Ba6Cr5SiO16 (#44) by r²SCAN+U → volume per atom 15.0 A^3/atom
KN(NH2) (#12) by DFT (r2SCAN) → magnetic moment 0.00 μB per atom